r2SCAN predicts that GeTe2 (germanium ditelluride) (#122) has a rms displacement along one axis (Ge, 0 K) of 4.6 pm, a rms displacement along one axis (Ge, 300 K) of 13.0 pm, a rms displacement along one axis (Te, 0 K) of 4.7 pm and a rms displacement along one axis (Te, 300 K) of 14.8 pm.
r2SCAN gives BaBOF3 (#14) (600 K) a lattice thermal conductivity of 1.3 W/(m K), an isotopically pure lattice thermal conductivity of 1.3 W/(m K), a lattice thermal conductivity in 100 nm grains of 1.2 W/(m K), a lattice thermal diffusivity of 0.46 mm²/s, an isochoric heat capacity of 2.85 MJ/(m³ K) and a heat capacity weighted anharmonic linewidth percent of frequency of 6.9.
r2SCAN predicts that Y8C3NS4 (#166) has a phonon-limited resistivity at 300 K of 24.0 μΩ cm.
r2SCAN+U and HSE06 predicts that Fe2HfF8 (I-42m) has a static dielectric constant of 10.4.